Simulation summary

hexagonal Ti₄C₂PSe in P6̄m2 | DFT-PBEsol | lowest q = 0 optical phonon frequency ν_opt (minus sign if imaginary) 151.5 cm-1
tetragonal Pd₅HgP in P4/mmm, neutral vacant palladium site (Va_{Pd}) (12-fold site), 28-atom supercell, referenced to the pure elements | DFT-PBEsol | formation energy E_f 1.04 eV
tetragonal Zr₂Ni₂Au in P4/mbm, (100) surface, 10.4 Å thick film | DFT-HSE06 | D(E) averaged from about 0.2 eV below to about 0.2 eV above E_F 0.466 states/eV per atom
HfSnO4 in Pmn21, N substituting for O (next to 2 Hf and 1 Sn), 6.25% N | DFT-r2SCAN | lattice constant a 3.217 angstrom | unit-cell parameter b 9.609 angstrom | c lattice constant 4.806 angstrom | mean dopant–neighbour distance over the 3 closest atoms 2.134 angstrom | volumetric strain based on volume per atom 0.829 %